| Compound | Symmetry | Theory | V/N [Å3/atom] |
|---|---|---|---|
| Pb4CdTe2S3 | Immm, #71 | MACE-MPA-0 (machine-learned potential) | 29.6 |
| Y2CoIn2 | C2/m | DFT (PBEsol) | 22.6 |
| Ta2CrWN2 | P4mm | MACE-MPA-0 (machine-learned potential) | 11.7 |
| Hf4Zr2CO2 | C2/m, #12 | SevenNet-0 (machine-learned potential) | 16.0 |